- (-11 7 4 1)/(-3 4 -1 -6) asymmetric grain boundary (55°) in hcp Ru: r2SCAN + Landauer transport (remark: this method missed its lab check) Sharvin-corrected specific resistance 0.834 fΩ m², average electron reflection coefficient, incident from the (-11 7 4 1) grain 53.5 %, average electron reflection coefficient, incident from the (-3 4 -1 -6) grain 60.6 %, Landauer conductance per unit cross-sectional area 0.6838 ×10¹⁵ S/m²
- interstitial C near the interface of SiO2 on the polar faces of 4H-SiC, 4.2 Å into the 4H-SiC from interface 1, the Si face, (0001), of 4H-SiC against SiO2, bonded to 1 C + 2 Si at charge +2, bonded to 1 C + 3 Si at charge -2: DFT-HSE06 (remark: one site in one model) net spin polarization N↑ − N↓ in charge state +2 0.00 Bohr magnetons, d_min of the C atom (bond to C, q = +2) 1.253 Å, intrinsic atomic orbital (IAO) partial charge of C in charge state +2 -0.26 e
- intermediate of the gas-phase reaction HfCpCl3 + Si(NH2)4 → Hf(NH2)Cl3 + Si(NH2)3(cyclo[CHCHCHCHCH]), singlet, with both the old and the new bonds; second reactant: a molecular model of an amino group; surface modeled: silicon nitride: ωB97X-D3(BJ) entropy minus the summed entropies of the isolated reactants, all at 1 bar and 298 K -203.9 J/(mol K), hafnium–nitrogen interatomic distance for the additional bond joining the reactants 2.29 Å, bond order (Mayer) of the additional Hf···N bonding interaction between the reactants 0.55, sum of Hirshfeld charges on the atoms of the first reactant -0.07 e
- InGaZnO4 (amorphous, bare surface), surface Ga atom (bonded to 3 O, and to O of the adsorbate; 2.0 Å below the adsorbate-free surface's top heavy atom) beside intact adsorbed hexafluoroacetylacetone (enol), coverage 0.86 per nm²: HSE06 ΔSCF on r2SCAN+rVV10 geometries (remark: its lab check passed, but had no case like this; one small patch, and a learned potential made the glass; at best metastable, as a reacted form is lower; a bond of the surface opens) XPS chemical shift of Ga 2p3/2 from the substrate component 0.70 eV